DFT results

Within HSE06, Ga substituting for In in K3InP2 (Ibam) (8.33% Ga) is found to have a theoretical largest Eg near the Fermi energy of 1.494 eV and a theoretical energy separation between the highest filled and lowest empty states of 1.494 eV.

Within r2SCAN+rVV10, Mn_Ge in Zr3GeO8 (I-42m) (substituted fraction x = 1/4) is found to have a theoretical largest Eg near the Fermi energy of 1.473 eV and a theoretical energy separation between the highest filled and lowest empty states of 1.473 eV.